Within scalar-relativistic ωB97M-V, the Mg + Y system (two neutral atoms in free space) (lowest electronic state found, relative to the separate atoms) (remark: not checked against measurements) is found to have an interaction energy at a separation of 3 Å of 0.105 eV. the gas-phase dissociation Si(NHMe) → Si + NHMe was studied in ωB97M-V//ωB97X-D3(BJ) (remark: not checked against measurements), where its BDE at 0 K equals 4.19 eV.